DFT results

According to HSE, monoclinic Zn₄PbGeO₈ (C2/m) has a D_calc of 6.951 g/cm^3, an average nearest-neighbor distance ⟨d_NN⟩ of 1.966 Å, an a-axis lattice constant of 10.59 Å, a cell parameter along the b axis of 5.993 Å, a unit-cell parameter c of 6.202 Å and an angle β between the conventional lattice vectors a and c of 125.6 degrees.
According to r²SCAN, tetragonal MgRuCo₂C (P4/mmm) has a magnetic moment of 0.41 μB/atom.
At the r²SCAN level, MoCr8 (I4/mmm) shows a calculated band gap E_g of 0.00 eV.
At the r²SCAN level, tetragonal Fe₃Pt₄Cu (P4/mmm) shows a calculated band gap E_g of 0.00 eV.